rev-vdW-DF2 run on NO on the methylcyclopentadienyl-modified Rh(111) slab (initial MeCp surface density 1.9 per nm²), 1.57 nm² surface supercell finished: net atoms-in-molecules (AIM) charge of the adsorbate = -0.61 e, adsorption-induced work function change = 0.19 eV, highest harmonic vibrational frequency of the adsorbate = 1395 cm-1
rev-vdW-DF2 run on Ir(cyclo[C(CHCH3)CHCHCHCH])(cod) adsorbed on Ir(211), cod: 1,5-cyclooctadiene (remark: an adsorbate's ring lies on the surface, and has nearly left its metal) finished: net atoms-in-molecules (AIM) charge of the adsorbate = -0.35 e
rev-vdW-DF2 run on CH3 adsorbed on Si-terminated PtSi(011) (axes b < a < c) precovered with 3.8 CH2CHCH2 per nm², 1.58 nm² surface supercell finished: net atoms-in-molecules (AIM) charge of the adsorbate = -0.64 e, adsorption-induced work function change = 0.09 eV, highest harmonic vibrational frequency of the adsorbate = 3017 cm-1
rev-vdW-DF2 run on CH₂CN adsorbed on HfN(100) exposing both Hf and N atoms finished: net atoms-in-molecules (AIM) charge of the adsorbate = -0.73 e, Δφ on adsorption at 1.03 nm² per adsorbate = 0.24 eV, highest harmonic vibrational frequency of the adsorbate = 3039 cm-1